r²SCAN run on La3Ba5As6 (R3) finished: volume per atom = 32 A^3/atom